Computed values

Ru2ZrGe(110) (Fm-3m, #225) by r²SCAN+rVV10 => surface energy per unit area 2.4 J/m2
Na2MoO4(01-12) (R-3, #148) by r²SCAN => surface energy per unit area 0.4 J/m2